First-principles data

compound  case  functional  remark  result
an isolated pair of neutral He and F atoms  lowest electronic state found, relative to the separate atoms  scalar-relativistic CCSD(T)  not checked against measurements  pair interaction energy at an interatomic distance of 0.25 Å 296.1 eV; pair interaction energy at an interatomic distance of 0.3 Å 191.7 eV; pair interaction energy at an interatomic distance of 0.35 Å 127.6 eV; pair interaction energy at an interatomic distance of 0.4 Å 87.07 eV; pair interaction energy at an interatomic distance of 0.45 Å 60.91 eV; pair interaction energy at an interatomic distance of 0.5 Å 43.79 eV
isolated neutral Xe–Au diatomic system  lowest state found, referenced to the free atoms  scalar-relativistic r2SCAN  not checked against measurements  pair interaction energy at an interatomic distance of 0.9 Å 563.9 eV; pair interaction energy at an interatomic distance of 1 Å 357.1 eV; pair interaction energy at an interatomic distance of 1.1 Å 227.7 eV; pair interaction energy at an interatomic distance of 1.2 Å 146.4 eV; pair interaction energy at an interatomic distance of 1.3 Å 95.01 eV; pair interaction energy at an interatomic distance of 1.4 Å 62.15 eV
isolated neutral Fe–Re diatomic system  lowest state found, referenced to the free atoms  scalar-relativistic LDA  not checked against measurements  pair interaction energy at an interatomic distance of 0.3 Å 10637.3 eV; pair interaction energy at an interatomic distance of 0.35 Å 7039.5 eV; pair interaction energy at an interatomic distance of 0.4 Å 4754.4 eV; pair interaction energy at an interatomic distance of 0.45 Å 3308.6 eV; pair interaction energy at an interatomic distance of 0.5 Å 2367.8 eV; pair interaction energy at an interatomic distance of 0.6 Å 1272.3 eV
isolated neutral P–Ca diatomic system  lowest state found, referenced to the free atoms  scalar-relativistic LDA  not checked against measurements  pair interaction energy at an interatomic distance of 1.6 Å 4.973 eV; pair interaction energy at an interatomic distance of 1.8 Å 0.925 eV; pair interaction energy at an interatomic distance of 2 Å -1.007 eV; pair interaction energy at an interatomic distance of 2.2 Å -1.793 eV